MnCu4Cd5 [P4/mmm]; LDA (remark: doubtful); spin polarisation near the Fermi level -21.91 %
ZrSO [Pnma]; HSE06+D3(BJ); formation energy -2.7 eV/atom